First-principles data

* Ag3In (space group P-3m1, No. 164), neutral silver vacancy (V(Ag)) (next to 12 Ag), 36-atom cell, Ag-rich: PET-OMat-S (machine-learned potential) formation energy E_f 0.80 eV
* TaWS3Se (space group P3m1, No. 156), neutral sulfur-on-selenium antisite defect (S(Se)), 24-atom cell, from the pure elements: PBE (remark: doubtful: it includes the strain energy of another functional's geometry) formation energy E_f -0.55 eV
* WMoTe4 (space group P-6m2, No. 187), neutral tungsten vacancy (V(W)), 24-atom cell, from the pure elements: rev-vdW-DF2 formation energy E_f 2.36 eV
* TaNbP4 (space group Cm, No. 8), neutral phosphorus-on-tantalum antisite defect (P(Ta)), 36-atom cell, from the pure elements: SevenNet-0 (machine-learned potential) formation energy E_f 2.67 eV
* SnSi3CGe3 (space group P3m1), neutral Ge-on-Sn antisite, 32-atom cell, from the pure elements: PBE (remark: doubtful: it includes the strain energy of another functional's geometry) formation energy E_f 0.23 eV
* SnGe3Si2N8 (space group Imm2, No. 44), neutral interstitial lithium atom (Li(i)), 28-atom cell, from the pure elements: PBE formation energy E_f 2.50 eV
* InAlSb2 (space group P3m1, No. 156), neutral indium vacancy (V(In)) (site 1 of 3), 36-atom cell, from the pure elements: MACE-MPA-0 (machine-learned potential) formation energy E_f 1.23 eV
* Ga2AlSb3 (space group P3m1, No. 156), neutral aluminum-on-antimony antisite defect (Al(Sb)) (next to 3 Al and 1 Ga), 24-atom cell, from the pure elements: revPBE (remark: doubtful: it includes the strain energy of another functional's geometry) formation energy E_f 1.90 eV
* SrAg2Sn2 (space group I4/mmm, No. 139), neutral strontium-on-tin antisite defect (Sr(Sn)), 25-atom cell, from the pure elements: PBE+D3(BJ) (remark: doubtful: it includes the strain energy of another functional's geometry) formation energy E_f 1.30 eV
* Cd2SnGeO6 (space group R3, No. 146), neutral cadmium vacancy (V(Cd)) (site 2 of 2), 40-atom cell, from the pure elements: PET-OMat-S (machine-learned potential) formation energy E_f 4.76 eV
* 2H-WSSe, neutral tungsten self-interstitial (W(i)), 24-atom cell, from the pure elements: LDA (remark: doubtful: it includes the strain energy of another functional's geometry) formation energy E_f 3.95 eV
* InGaO3 (space group R32, No. 155), neutral gallium-on-indium antisite defect (Ga(In)), 40-atom cell, from the pure elements: PET-OMat-S (machine-learned potential) formation energy E_f -0.57 eV
* HfMoPb2S4 (space group P-6m2), neutral Mo vacancy, 32-atom cell, from the pure elements: PBEsol formation energy E_f 3.79 eV
* PdNiP (space group P31m, No. 157), neutral interstitial carbon atom (C(i)), 27-atom cell, from the pure elements: PBEsol formation energy E_f 4.16 eV
* Al2PAs (space group Pm), neutral Al vacancy (site 2 of 6), 24-atom cell, from the pure elements: r²SCAN (remark: doubtful: the cell, or its vacuum, may be too small for this result) formation energy E_f 3.87 eV
* Ni2AuInBi (space group P3m1, No. 156), neutral nickel vacancy (V(Ni)) (next to 3 Au, 2 Bi, 3 In and 3 Ni), 30-atom cell, from the pure elements: PBEsol formation energy E_f -0.04 eV